Simulation summary

Q: What does HSE06 give for the (110) surface of Ba2CaFeO6 (Fm-3m) (11.5 Å film) (remark: doubtful)?
A: The calculated bandgap is 0.4 eV.

Task: estimate the PBEsol result for the (1 0 0) surface of orthorhombic SrAuGa2Sn intermetallic (Imm2, orthorhombic) (film thickness 4.4 Å).
Answer: work function 3.9 eV

Task: estimate the LAK result for TaPd6Al (P4/mmm).
Answer: near-Fermi-level density of states (DOS, window half-width ≈ 0.4 eV) 0.206 states/eV per atom

Q: What does PET-OMat-S (machine-learned potential) give for tetragonal Nb2CrCo intermetallic (P4/mmm, tetragonal)?
A: The V/N is 15 Å^3/atom.

Task: estimate the r2SCAN result for a neutral Sb vacancy defect in hexagonal Na3Ba3AsSb2 (P-62m, hexagonal) (periodic cell with 27 atoms).
Answer: average nearest-neighbor outward relaxation at the defect site 0.054 Å and maximum displacement of a host atom from its unrelaxed position 0.069 Å

Q: What does SCAN give for rock-salt yttrium monosulfide?
A: The near-Fermi-level density of states (DOS, window half-width ≈ 0.4 eV) is 0.422 states/eV per atom.

Task: estimate the HSE06 result for Ta incorporated on the vanadium sublattice (site 2 of 3) in monoclinic V5Al intermetallic (C2/m, monoclinic) (1 out of 20).
Answer: substitution energy 0.3 eV

Task: estimate the r2SCAN+D3(BJ) result for F incorporated on the O sublattice (site 2 of 7) in triclinic barium cadmium pyrophosphate (BaCdP2O7) (P-1, triclinic) (1 out of 28).
Answer: net spin magnetization integrated over the cell 1 μB and maximum local spin moment 0.124 μB

Q: What does PBEsol give for Cd incorporated on the Hg sublattice (next to 4 Te) in rhombohedral ordered HgSe0.5Te0.5 (R3m, rhombohedral) (1 out of 16)?
A: The substitution energy is -0.5 eV.

Q: What does r2SCAN give for a neutral Si vacancy defect (site 2 of 8) in rhombohedral SnGe2Si4 (R3m, rhombohedral) (periodic cell with 42 atoms)?
A: The average nearest-neighbor outward relaxation at the defect site is -0.363 Å and the maximum displacement of a host atom from its unrelaxed position is 0.463 Å.

Q: What does PBEsol give for the (0001) surface of rhombohedral rhodium (Rh) (R-3m, rhombohedral) (film thickness 19.6 Å)?
A: The near-Fermi-level density of states (DOS, window half-width ≈ 0.2 eV) is 1.604 states/eV per atom.

Task: estimate the r2SCAN result for hexagonal calcium palladium antimonide (Ca6PdSb2) (P-62m, hexagonal).
Answer: near-Fermi-level density of states (DOS, window half-width ≈ 0.4 eV) 0.536 states/eV per atom

Task: estimate the LDA result for a neutral Zn-on-Ag antisite (site 2 of 3) in La2Ag4ZnGa3 (P-4m2) (30-atom cell).
Answer: near-Fermi-level density of states (DOS, window half-width ≈ 0.4 eV) 0.614 states/eV per atom

Task: estimate the PET-OMat-S (machine-learned potential) result for orthorhombic calcium silver tin germanide (Ca2Ag4SnGe3) (Amm2, orthorhombic).
Answer: transverse wave speed c_T in a polycrystalline solid 1.821 km s⁻¹ and Debye characteristic temperature from elastic data 216.9 K

Task: estimate the PBEsol result for tetragonal Ho2PdZn intermetallic (P4/mmm, tetragonal).
Answer: net magnetic moment μ 1.8 μ_B/atom

Q: What does r2SCANh give for Ti substituting for Mg in wurtzite MgTe (P63mc) (1 in 24) (remark: doubtful)?
A: The calculated width of the largest electronic gap close to E_F is 2.439 eV.
When undoped MgTe (β, wurtzite, P63mc) is measured, the band gap is 3.49 eV (direct).

Task: estimate the MACE-MPA-0 (machine-learned potential) result for the (1 0 0) surface of tetragonal HfNbAg intermetallic (P4/nmm, tetragonal) (film thickness 5.1 Å).
Answer: surface formation energy 1.7 J m⁻²

Q: What does PBEsol give for a neutral C vacancy defect (site 5 of 6) in trigonal Nb3WSi2C6 (P3m1, trigonal) (36-atom supercell, elemental reference states)?
A: The formation energy E_f is 1.3 eV.

Task: estimate the HSE06 result for Co incorporated on the Zn sublattice (12-fold site) in cubic hafnium zinc nitride (Hf3Zn3N) (Fd-3m, cubic) (1 out of 12).
Answer: substitution energy 0.5 eV

Task: estimate the r2SCAN result for a neutral K antisite on the Ag site in monoclinic potassium silver vanadium sulfide (K2AgVS4) (C2/c, monoclinic) (32-atom supercell, elemental reference states).
Answer: formation energy E_f -1.2 eV

Q: What does rVV10 give for an ultrathin sheet of monoclinic gold(I) iodide (AuI) (C2/m, monoclinic) (thickness 1 layer)?
A: The conduction band minimum below the vacuum level is 3.3 eV.

Task: estimate the HISS result for the (010) surface of GdTaO4 (P2/c) (16.4 Å film).
Answer: maximum local spin moment 6.932 μB

Task: estimate the r2SCAN result for a neutral Mg antisite on the Au site in rhombohedral Mg4Au2Sn intermetallic (R-3m, rhombohedral) (periodic cell with 28 atoms).
Answer: near-Fermi-level density of states (DOS, window half-width ≈ 0.4 eV) 0.304 states/eV per atom

Q: What does LDA give for Co6AlAgCu6 (Pm) (remark: doubtful: it includes the strain energy of another functional's geometry)?
A: The mixing enthalpy with respect to R3m Co3AgCu3 and R3m Co3AlCu3 is -33.98 meV atom⁻¹.